When V$_{\mathrm{As}}$[0] (site 2 of 2) in As3 Ga4 P1 in Pmm2, #25 (relative to the pure elements, supercell of 32 atoms) is calculated with PBE+D3(BJ) (remark: doubtful: it includes the strain energy of another functional's geometry), the E$_{f}$ is 3.2 eV.
When a (100) slab of Ge1 Si3 Ti2 in C2, #5 (6.4 Å thick) is calculated with GGA-PBE, the E$_{vac}$ − E$_{F}$ is 4.2 eV.
We ran PBE+D3(BJ) on a sheet of SnCuO2 in P4mm (1 layer) (remark: doubtful) and found that its average DOS within approximately ±0.2 eV of the Fermi level is 0.237 states/eV per atom.
When SrCl2 in P-62m is calculated with rSCAN (remark: doubtful: it includes the strain energy of another functional's geometry), the enthalpy of formation is -2.8 eV per atom. Experimentally, SrCl2 (Fm-3m) has a formation enthalpy of -829 kJ/mol, or -2.86 eV/atom (298 K).
When Cd substituting for Al in Fe3AlH in Pm-3m (25% Cd) is calculated with GGA-PBEsol, the unit-cell edge length a is 3.682 angstrom, the average distance from the impurity site to the 12 nearest atoms is 2.644 angstrom and the relative change in volume per atom is 2.719 %.
We ran DFT-LDA on a (10$\bar{1}$0) slab of titanium molybdenum nitride (TiMoN$_{2}$) in P$\bar{3}$m1, #164 (9.8 Å thick) and found that its E$_{vac}$ − E$_{F}$ is 4.2 eV.
When a (100) slab of costibite CoSbS in Pmn2$_{1}$, #31 (3.6 Å thick) is calculated with GGA-PBEsol, the surface energy per unit area is 0.9 J m-2.
When V$_{\mathrm{Al}}$[0] in aluminum indium nitride (Al$_{3}$InN$_{4}$) in Pm$\bar{3}$m, #221 (simulation box of 32 atoms) is calculated with GGA-PBE, the theoretical maximum gap around the Fermi energy is 2.392 eV and the theoretical energy of the lowest unoccupied state relative to the highest occupied state is 0.000 eV.
We ran optB86b-vdW on the neutral vanadium self-interstitial in vanadium nickel silicide (VNiSi) in F$\bar{4}$3m, #216 (relative to the pure elements, supercell of 24 atoms) (remark: doubtful: it includes the strain energy of another functional's geometry) and found that its E$_{f}$ is 0.2 eV.
When the (10-10) surface of CuZn in R-3m (5.3 Å film) is calculated with WC (remark: doubtful: it includes the strain energy of another functional's geometry), the surface energy per unit area is 1.8 J m-2.
We ran r²SCAN+D3(BJ) on Cl$_{\mathrm{O}}$ (site 1 of 3) in barium strontium tantalum oxide (BaSrTa$_{2}$O$_{6}$) in P4/mmm, #123 (1/24 substitution) and found that its ΔE$_{sub}$ is 5.2 eV.
When Y$_{\mathrm{Hf}}$ in silver hafnium antimonide (AgHf$_{2}$Sb$_{3}$) in P$\bar{4}$m2, #115 (1/8 substitution) is calculated with GGA-PBE, the average DOS within approximately ±0.4 eV of the Fermi level is 0.476 states/eV per atom.
We ran GGA-PBEsol on a (110) slab of cubic K$_{3}$Sb in Fm$\bar{3}$m, #225 (11.9 Å thick) and found that its surface energy per unit area is 0.3 J m-2.
When Ga$_{\mathrm{Cd}}$ (next to 4 S) in Cd2 S1 Se1 in P3m1, #156 (dopant: Ga, 25%) is calculated with r²SCAN, the theoretical energy of the lowest unoccupied state relative to the highest occupied state is 0.000 eV.
When a neutral Te-on-Sb antisite (next to 1 Se and 5 Te) in Bi2Sb2SeTe5 in P1 (30-atom cell) is calculated with r²SCAN+D3(BJ), the avg. 1NN radial relaxation around the defect (+ outward, − inward) is 0.029 angstrom and the largest displacement of a host atom is 0.169 angstrom.
We ran GGA-PBE on zirconium tin carbide (Zr$_{3}$SnC$_{4}$) in P$\bar{4}$3m, #215 and found that its electron effective mass m* is 0.29 mₑ.
When Co1 Ir1 Ni1 Ru1 Si8 in P2/m, #10 is calculated with vdW-DF-cx (remark: doubtful: it includes the strain energy of another functional's geometry), the enthalpy of formation is -0.4 eV per atom.
When Bi substituting for Te (6-fold site) in In2Te3 in R-3m (1 in 21) is calculated with DFT-LDA (remark: doubtful: it includes the strain energy of another functional's geometry), the ΔE$_{sub}$ is 0.8 eV.
We ran GGA-PBEsol on the (10-10) surface of wurtzite ZnO in P63mc (5.7 Å film) (remark: doubtful: it includes the strain energy of another functional's geometry) and found that its surface energy per unit area is 1.1 J m-2.
We ran GGA-PBE on Mn substituting for Cu (site 2 of 2) in Cu2ZnSnS4 in I-4 (under -0.8% of biaxial strain in the (001) plane, 12.5% Mn) (remark: doubtful: the moment doesn't fit the electron count, so bands are partly filled on this k-mesh) and found that its M$_{tot}$ per cell is 4.414 μB and its largest atomic spin magnetic moment is 4.158 μB.
We ran GGA-PBEsol on Cd1 Hg4 S1 Te4 in Cm, #8 and found that its average nearest-neighbor distance around Hg (CN = 4) is 2.761 angstrom and its average nearest-neighbor distance around Cd (CN = 4) is 2.800 angstrom.
We ran r²SCAN+D3(BJ) on a two-dimensional structure of S1 Se3 W2 in Pmn2$_{1}$, #31 (2-layer stack) (remark: doubtful) and found that its conduction band minimum below the vacuum level is 4.1 eV.
When a (0001) slab of titanium germanide (TiGe) in P6$_{3}$/mmc, #194 (7.6 Å thick) is calculated with r²SCAN (remark: doubtful: it includes the strain energy of another functional's geometry), the surface energy per unit area is 1.3 J m-2.
We ran GGA-PBEsol on gallium antimonide (GaSb) and found that its V/N is 29 Å^3/atom.